DFT results

We ran SG4 on trifluorophosphine (Ama2, no. 40) (under 4 GPa pressure) (remark: doubtful) and found that its harmonic average of the effective mass of holes over crystal directions is 5.726 m_0.

We ran AM05 on Pt3CoSr2Si4 (P-4m2, no. 115) and found that its ΔH_f is -0.83 eV per atom.

When Ni3FeCo2 (P4/mmm, no. 123) is calculated with r²SCAN, the magnetic moment per atom is 1.44 μ_B/atom.

We ran r²SCAN on BiIn2Ni2Co2Sb (Pm, no. 6) and found that its ΔH_f is 0.06 eV per atom.

When BeCdHgSe3 (P3m1) (+1% biaxial strain in the (0001) plane) is calculated with r²SCAN, the CBM effective mass is 0.09 m_0.

We ran HSE on Al2Ga2NAs3 (P-4m2, no. 115) (+1.5% biaxial strain parallel to (001)) and found that its computed band gap E_g is 1.30 eV.

When aluminium monoselenide (Fm-3m, no. 225) is calculated with SevenNet-l3i5 (machine-learned potential), the volume is 20.3 Å^3/atom.

When NiAs-type SnPt is calculated with PET-OMat-S (machine-learned potential), the bulk elastic modulus is 121 GPa.

When Pt6CrV (P4/mmm, no. 123) is calculated with MACE-MPA-0 (machine-learned potential), the bulk elastic modulus is 253 GPa.

We ran MACE-MPA-0 (machine-learned potential) on LiAlSnPbO6 (R3) and found that its G_H is 70.10 GPa, its polycrystalline Young's modulus (Hill) is 171.7 GPa, its second-order elastic constant C11 is 233.0 GPa, its second-order elastic constant C12 is 83.98 GPa, its second-order elastic constant C13 is 42.11 GPa and its second-order elastic constant C33 is 161.3 GPa.

We ran r2SCAN+D3(BJ) on C10H10I4N2Pt (C2/m, no. 12) and found that its ΔH_f is -0.18 eV per atom.

When Co2FeHf3 (P-3m1, no. 164) is calculated with PET-OMat-S (machine-learned potential), the ΔH_f is -0.38 eV per atom.